Simulation summary

DFT (r2SCAN) run on amorphous InGaZnO4, In atom (bonded to 6 O; 3.77 Å from the defect) at an O vacancy (charge +2; the missing O was bonded to 2 Ga and 1 Zn; nearest metals Ga at 1.6 Å, Zn at 1.9 Å, Zn at 2.5 Å, Ga at 2.8 Å and Zn at 3.1 Å) (remark: such values missed their lab check, which had only other elements; a learned potential made the glass; includes a lasting rearrangement of the glass) finished: C_Q(¹¹⁵In) = -222 MHz, asymmetry parameter of the nuclear quadrupole interaction = 0.56